Computed values

Task: estimate the DD-r²SCANH result for Br on the O site (Br_O) in Sn2CN2O in Pccn, orthorhombic (1 in 8).
Answer: computed HOMO-LUMO gap 1.411 eV, total magnetic moment per cell 1 Bohr magnetons and maximum spin magnetic moment on a single atom 0.072 Bohr magnetons

Q: What does DFT (PBEsol) give for Re on the W site (Re_W) in WO3 in Pm-3m, cubic (1 in 8)?
A: The computed HOMO-LUMO gap is 0.000 eV.

Task: estimate the HISS result for Br substituting for O in rutile TiO2 in P42/mnm (12.5% Br).
Answer: computed HOMO-LUMO gap 1.667 eV, total magnetic moment per cell 1 Bohr magnetons and maximum spin magnetic moment on a single atom 0.348 Bohr magnetons

Task: estimate the HISS result for ordered In0.6Ga0.4P0.4Sb0.6 in Cm, monoclinic.
Answer: computed HOMO-LUMO gap 0.041 eV

Task: estimate the B3LYP result for Cu substituting for Zn (site 1 of 2) in CdZn2Se3 in P3m1 (1 in 8).
Answer: computed HOMO-LUMO gap 0.000 eV

Q: What does r2SCAN meta-GGA give for Hg2CdSe3 in Cc, monoclinic?
A: The computed HOMO-LUMO gap is 0.000 eV.

Task: estimate the DFT (PBEsol) result for Zr substituting for Sc (site 1 of 4) in Y3Sc4N7 in I4mm (25% Zr).
Answer: computed HOMO-LUMO gap 0.000 eV

Task: estimate the optB86b-vdW result for Al substituting for Se in beta-InSe in P63/mmc (1 in 16) (remark: doubtful: the moment doesn't fit the electron count, so bands are partly filled on this k-mesh).
Answer: computed HOMO-LUMO gap 0.000 eV